Calculated properties

As1 B1 [#216], (110) antiphase boundary, after sliding sideways from the ideal structure, under 3% tensile strain along the plane's normal, counting the work against that constant stress, repeated every 32 Å; HSE06 on r²SCAN geometries (remark: not checked against measurements); theoretical BGN 0.077 eV; ΔEv relative to the perfect crystal 0.032 eV; conduction band minimum relative to that of the pristine bulk -0.045 eV; theoretical band gap of the perfect crystal 1.578 eV
gas-phase dissociative electron attachment e⁻ + MoCl4(OtBu) → MoCl4 + OtBu⁻; PBE0-D3(BJ)//ωB97X-D3(BJ) (remark: not checked against measurements); reaction threshold energy from thermochemistry at 0 K 0.74 eV
an isolated pair of neutral Be and Lu atoms, lowest electronic state found, spin-unrestricted; scalar-relativistic r²SCAN (remark: spin-contaminated, so the true ground state's may differ); twice the total spin projection (2S_z) at 2.4 Å 1
amorphous phase of In-Ga-Zn-O with 1:1:2 cation stoichiometry, Zn atom (bonded to 3 O at 1.92 to 2.08 Å), defect-free, quenched sample 2; DFT (r2SCAN) (remark: such values missed their lab check; a learned potential made the glass); ⁶⁷Zn NQCC (C_Q) 31.0 MHz; EFG asymmetry parameter η 0.87
O-doped wurtzite Al0.75Sc0.25N with O on 6.25% of anion sites and charge-compensating vacancies on 2.08% of cation sites, (0001) film at +1% biaxial strain, one quasi-random Al35Sc12N45O3 cell, single domain; r²SCAN+rVV10; clamped-ion piezoelectric coefficient e33 -0.42 C m⁻²; ion-relaxation contribution to e33 2.72 C m⁻²; clamped-ion C33 373 GPa
N vacancy close to the interface between SiO2 and the underlying Si3N4, 1.8 Å into the amorphous Si3N4 from interface 1, at a site bonded to 3 Si; hybrid DFT (HSE06) (remark: one site in one model; a metastable level; the defect moves or rebonds away from this site; this method missed its lab check; includes rebonding); E − EV of amorphous Si3N4 for the vertical +1 → 0 transition 4.14 eV; Franck-Condon shift in the final state of the +1 → 0 charge transition 1.68 eV; E − EV of amorphous Si3N4 for the vertical 0 → +1 transition 1.03 eV; Franck-Condon shift in the final state of the 0 → +1 charge transition 1.44 eV; ΔQ (+1/0) 5.1 amu^½ Å
reaction Ti(N(CH3)2)2(Cp)* → Ti(N(CH3)2)2* + (Cp)* on Si-terminated C54-TiSi2(111); rev-vdW-DF2 (remark: this method missed its lab check; the barrier may be too low, as DFT didn't follow the whole path; DFT didn't follow the whole path); barrier height from the adsorbed reactant to the transition state 1.26 eV
HfO2 [Pca21], vacancy of O, charge +1, spin 1/2, on the O site with 3 Hf at a mean 2.10 Å, about C1 symmetry, nucleus: O with 4 Hf at 2.12 to 2.29 Å, 2.12 Å from the atom with the most spin; hybrid DFT (HSE06) (remark: the electron may be partly the host's own); net p-electron spin within the atom's projector augmented-wave sphere 0.009 electrons
the reaction CH3N(CH3)NH* → N(CH3)2* + NH* on N-terminated ε-TaN(10-11); optB88-vdW//rev-vdW-DF2 (remark: not checked against measurements); ΔEr (each adsorbed species calculated separately) -2.56 eV
c-Si, substitutional rhodium (RhSi), net spin 0 μB at charge +1 and 1 μB at charge 0; HISS (remark: this method missed its lab check); (+/0) charge transition level above the VBM 0.69 eV; (+/0) charge transition level below the CBM 0.73 eV; vs experiment: Si (Fd-3m): defect level below the conduction band 0.57 eV (for Rh, donor, substitutional)
the reaction NH3* + I* → NH2* + HI* on Co/Si-terminated CoSi(100); RPBE//rev-vdW-DF2 (remark: not checked against measurements); ΔEr (each adsorbed species calculated separately) 1.13 eV
MgCl2 (10-14) surface, reaction Mg* + CO(g) → Mg(CO)* at a top Mg atom (originally bonded to 5 Cl), 1.56 nm² cell; ωB97M-V//r²SCAN+rVV10 (remark: not checked against measurements); reaction energy for uptake of the ligand -0.39 eV
otherwise H-terminated 4H-SiC(000-1), reaction H(g) + SiH3* → SiH2* + H2(g) (abstraction by a radical) at a surface C atom, a neighbouring C bears H, 0.98 nm² cell; HSE06-D3(BJ)//r²SCAN+rVV10 (remark: not checked against measurements); reactant adsorption energy (negative if bound) -0.05 eV; final-state energy with the by-product desorbed, referenced to the isolated reactants -0.60 eV; net energy change for adsorption plus surface reaction, starting from separated reactants and excluding product desorption -0.68 eV; energy cost of releasing the product molecule from the surface into the gas phase 0.08 eV
freestanding anatase (I41/amd) TiO2 (112) slab with 6 cation layers, with 1 H2O taken up on each face per 29 Å² cell; PBEsol on r²SCAN+rVV10 geometries (remark: not checked against measurements; sensitive to the arrangement of H); absolute value of the vacuum-level discontinuity across the film 0.00 eV
gas-phase reaction SeH(OMe) → SeH + OMe; a collision-limit estimate on r²SCAN-D4//PBE0-D3(BJ) (remark: not checked against measurements); upper limit of log10 k∞ (k∞ in s⁻¹) at 200 °C -4.3; upper limit of log10 k∞ (k∞ in s⁻¹) at 300 °C -0.5; upper limit of log10 k∞ (k∞ in s⁻¹) at 400 °C 2.1
alpha-Si3N4 [#159], substitutional silver on the silicon site (AgSi), on the 6c site with 4 N neighbours at a mean 1.74 Å, in the growth that favours it most, with chemical potentials relative to the elements of 0 eV for Ag and -1.6 eV for Si; r²SCAN with HSE06 band edges (remark: not converged with the cell's size; an unsure finite-size correction; not checked against measurements); energy of formation for net charge -3 with the electron chemical potential at the VBM 16.48 eV